{"compound": "Mg4RhPd2Au(11-20)", "space_group": "R-3m, #166", "system": "thickness t = 11.1 Å", "method": "MS-B86bl", "remark": "doubtful: it includes the strain energy of another functional's geometry", "surface energy γ [J/m²]": 1.19}
{"compound": "CdI2", "system": "neutral cadmium monovacancy in a sheet, simulation box of 36 atoms", "method": "DFT-r2SCAN", "E_vac − E_CBM [eV]": 6.68}